Interstitial H (charge 0; as H on metal; nearest metals In at 2.0 Å, Ga at 2.1 Å, Ga at 2.7 Å, Ga at 2.7 Å and In at 2.8 Å) in amorphous InGaZnO$_{4}$ generated with a cooling rate of 3 K/ps was studied in LAK on r²SCAN geometries (remark: not checked against measurements; a learned potential made the glass; the structure isn't a minimum in HSE06; this form is never the stable one in HSE06), where its standard deviation σ of the entire In, Ga and H hyperfine pattern in ESR equals 28.7 mT, its RMS field spread σ$_{B}$ of the whole In, Ga and H EPR hyperfine pattern about its center of gravity (largest single-nucleus contribution excluded) equals 20.3 mT and its spin PR (fraction of the ~170-atom supercell) equals 0.033.
An O vacancy (charge +1; the missing O was bonded to 2 Ga and 1 Zn; nearest metals Ga at 1.7 Å, Ga at 1.8 Å, Zn at 2.0 Å, Ga at 2.7 Å and Zn at 3.4 Å) in a-InGaZnO (In:Ga:Zn = 1:3:2) was studied in HSE06 on r²SCAN geometries (remark: not checked against measurements; a learned potential made the glass; this form is never the stable one in HSE06), where its standard deviation σ of the entire In, Ga and H hyperfine pattern in ESR equals 67.2 mT, its RMS field spread σ$_{B}$ of the whole In, Ga and H EPR hyperfine pattern about its center of gravity (largest single-nucleus contribution excluded) equals 8.0 mT and its spin PR (fraction of the ~170-atom supercell) equals 0.041.
Within LAK on r²SCAN geometries, an O vacancy (charge +1; the missing O was bonded to 1 Ga and 2 Zn; nearest metals Ga at 1.6 Å, Zn at 1.7 Å, Zn at 2.6 Å, Ga at 3.0 Å and Zn at 3.7 Å) in a-InGaZnO (In:Ga:Zn = 1:3:6) (remark: not checked against measurements; a learned potential made the glass; this form is never the stable one in HSE06) is found to have a standard deviation σ of the entire In, Ga and H hyperfine pattern in ESR of 38.0 mT, an RMS field spread σ$_{B}$ of the whole In, Ga and H EPR hyperfine pattern about its center of gravity (largest single-nucleus contribution excluded) of 0.7 mT and a spin PR (fraction of the ~150-atom supercell) of 0.049.
An O vacancy (charge +1; the missing O was bonded to 3 Ga; nearest metals Ga at 1.5 Å, Ga at 2.2 Å, Ga at 2.6 Å, Zn at 3.3 Å and Ga at 3.3 Å) in amorphous ternary oxide containing gallium and zinc in a mole ratio of 2 to 1 was studied in r2SCAN meta-GGA (remark: not checked against measurements; a learned potential made the glass; this form is never the stable one in HSE06), where its standard deviation σ of the entire In, Ga and H hyperfine pattern in ESR equals 70.5 mT, its RMS field spread σ$_{B}$ of the whole In, Ga and H EPR hyperfine pattern about its center of gravity (largest single-nucleus contribution excluded) equals 33.8 mT and its spin PR (fraction of the ~170-atom supercell) equals 0.047.